Q: What does DFT (r2SCAN) give for Ag$_{2}$Cu$_{2}$In (10$\bar{1}$1) (R$\bar{3}$m, No. 166) (d$_{slab}$ = 5.0 Å)?
A: The mean distance to the closest neighbouring atom is 2.575 Å, the vertical distance between the film's topmost and bottommost nuclei is 3.677 Å and the minimum nearest-neighbour distance is 2.412 Å.

Task: estimate the hybrid DFT (HSE06) result for KRuO$_{3}$ (010) (P2$_{1}$/c, No. 14) (d$_{slab}$ = 8.2 Å).
Answer: mean distance to the closest neighbouring atom 1.940 Å, vertical distance between the film's topmost and bottommost nuclei 8.113 Å and minimum nearest-neighbour distance 1.706 Å

Q: What does DFT (r2SCAN) give for LaYAgAl (110) (P4mm, No. 99) (d$_{slab}$ = 5.0 Å)?
A: The mean distance to the closest neighbouring atom is 2.980 Å, the vertical distance between the film's topmost and bottommost nuclei is 2.849 Å and the minimum nearest-neighbour distance is 2.883 Å.

Q: What does r²SCAN+D3(BJ) give for a sheet of HfZr2Se2Te4 (Cm) (2 layers)?
A: The mean distance to the closest neighbouring atom is 2.768 Å, the thickness t measured between outermost atomic centres is 10.24 Å and the average interlayer spacing is 6.637 Å.

Task: estimate the hybrid DFT (HSE06) result for the (100) surface of GeSc2Te4 (I-4m2) (8.7 Å film).
Answer: mean distance to the closest neighbouring atom 2.799 Å, vertical distance between the film's topmost and bottommost nuclei 6.900 Å and minimum nearest-neighbour distance 2.689 Å

Q: What does DFT (r2SCAN) give for SrOsO$_{3}$ (001) (C2/m, No. 12) (d$_{slab}$ = 12.3 Å)?
A: The mean distance to the closest neighbouring atom is 1.996 Å, the vertical distance between the film's topmost and bottommost nuclei is 10.87 Å and the minimum nearest-neighbour distance is 1.733 Å.

Q: What does DFT (r2SCAN) give for La$_{5}$CS$_{4}$ (110) (I4/m, No. 87) (d$_{slab}$ = 12.9 Å)?
A: The mean distance to the closest neighbouring atom is 2.759 Å, the vertical distance between the film's topmost and bottommost nuclei is 11.63 Å and the minimum nearest-neighbour distance is 2.407 Å.

Q: What does DFT-PBEsol give for Co$_{3}$PdNi (11$\bar{2}$0) (R3m, No. 160) (d$_{slab}$ = 8.9 Å)?
A: The mean distance to the closest neighbouring atom is 2.381 Å, the vertical distance between the film's topmost and bottommost nuclei is 8.155 Å and the minimum nearest-neighbour distance is 2.295 Å.

Q: What does hybrid DFT (HSE06) give for FrSnTe$_{3}$ (001) (P$\bar{1}$, No. 2) (d$_{slab}$ = 7.1 Å)?
A: The mean distance to the closest neighbouring atom is 2.986 Å, the vertical distance between the film's topmost and bottommost nuclei is 4.813 Å and the minimum nearest-neighbour distance is 2.675 Å.

Task: estimate the DFT (r2SCAN) result for ZrIrP (100) (Pnma, No. 62) (d$_{slab}$ = 13.0 Å).
Answer: mean distance to the closest neighbouring atom 2.473 Å, vertical distance between the film's topmost and bottommost nuclei 12.59 Å and minimum nearest-neighbour distance 2.289 Å

Q: What does hybrid DFT (HSE06) give for the (101) surface of AuGaSe2 (P42/m) (13.2 Å film)?
A: The mean distance to the closest neighbouring atom is 2.396 Å, the vertical distance between the film's topmost and bottommost nuclei is 12.89 Å and the minimum nearest-neighbour distance is 2.249 Å.

Q: What does DFT (r2SCAN) give for Y$_{3}$RhGa$_{3}$Si$_{2}$ (10$\bar{1}$0) (P$\bar{6}$2m, No. 189) (d$_{slab}$ = 5.9 Å)?
A: The mean distance to the closest neighbouring atom is 2.667 Å, the vertical distance between the film's topmost and bottommost nuclei is 4.793 Å and the minimum nearest-neighbour distance is 2.560 Å.